Calculated properties

According to r²SCAN on HSE06 geometries, the hydrogen–fluorine complex (H_i–F_O) in o-HfO2 (space group Pca2_1) (charge state -1, total spin 1/2, O site with CN = 3 (avg. O–Hf 2.10 Å), point group ≈ C1) (remark: this charge is never the stable one; the electron may be partly the host's own) has a net spin on all the F atoms of 0.04 electrons, a net spin on all the H atoms of 0.08 electrons, a net spin on all the Hf atoms of 0.59 electrons and a net spin on all the O atoms of 0.29 electrons.